Calculated properties

Ta2Ni3CuGa2 (space group #224), compare: mixture
functional: LDA against the same mixture relaxed again
LDA energy relative to the mixture of competing phases: 75 meV/atom

Ni2Be3B (space group #194), compare: mixture
functional: LDA against the same mixture
LDA energy relative to the mixture of competing phases: 36 meV/atom

PrCo2As2 (space group #139), compare: mixture
functional: LDA against the same mixture
LDA energy relative to the mixture of competing phases: -66 meV/atom

Cu3CdAs4 (space group #121), compare: mixture
functional: LDA against the same mixture relaxed again
LDA energy relative to the mixture of competing phases: 290 meV/atom

LaYCo2Ni6B2 (space group P6/mmm), compare: mixture
functional: LDA against the same mixture relaxed again
LDA energy relative to the mixture of competing phases: 25 meV/atom

YPt7Al4 (space group #139), compare: mixture
functional: LDA against the same mixture relaxed again
LDA energy relative to the mixture of competing phases: 47 meV/atom

Cu8Si (space group #225), compare: mixture
functional: LDA against the same mixture relaxed again
LDA energy relative to the mixture of competing phases: 23 meV/atom

HfMnB4 (space group #55), compare: mixture
functional: LDA against the same mixture relaxed again
LDA energy relative to the mixture of competing phases: 4 meV/atom

α-Co2Si, compare: mixture
functional: LDA against the same mixture relaxed again
LDA energy relative to the mixture of competing phases: -123 meV/atom

CaIr2O5 (space group #58), compare: mixture
functional: LDA against the same mixture relaxed again
LDA energy relative to the mixture of competing phases: 36 meV/atom

Li4CoFeS4 (space group #1), compare: mixture
functional: LDA against the same mixture relaxed again
LDA energy relative to the mixture of competing phases: 116 meV/atom

AgNOF4 (space group #14), compare: mixture
functional: LDA against the same mixture relaxed again
LDA energy relative to the mixture of competing phases: -44 meV/atom

Y2BiSe (space group P63/mmc), compare: mixture
functional: LDA against the same mixture relaxed again
LDA energy relative to the mixture of competing phases: 31 meV/atom